According to r2SCAN molecular dynamics, the recoil ejection of F from the surface of initially bare Ge(100), with buckled dimers (p(2×2)), then modified (added F: 7.8 per nm²) (kick along the outward normal to the F atom, which has 1 F-Ge bond to the surface and is outermost, 1.28 nm² cell at 0 K, one trajectory after a recoil of 5.425 eV) has a local magnetic moment in the atomic spheres of the F at 7.7 fs of 0.00 μ_B, a local magnetic moment in the atomic spheres of the F at 17.56 fs of 0.00 μ_B, a local magnetic moment in the atomic spheres of the F at 31.03 fs of 0.49 μ_B, a local magnetic moment in the atomic spheres of the F at 45.42 fs of 0.57 μ_B and a local magnetic moment in the atomic spheres of the F at 64.99 fs of 0.60 μ_B. At the r2SCAN molecular dynamics level, the recoil ejection of F from the surface of rearranged form of fluorinated β-Ga2O3(010), with terminal F and bridging F (kick 25° from the outward normal at a random open azimuth to the F atom, which has 1 F-Ga bond to the surface and is outermost, 1.37 nm² cell at 0 K, one trajectory after a recoil of 6.078 eV) shows a local magnetic moment in the atomic spheres of the F at 8.54 fs of 0.00 μ_B, a local magnetic moment in the atomic spheres of the F at 17.94 fs of 0.00 μ_B, a local magnetic moment in the atomic spheres of the F at 35.38 fs of 0.60 μ_B and a local magnetic moment in the atomic spheres of the F at 58.34 fs of 0.73 μ_B.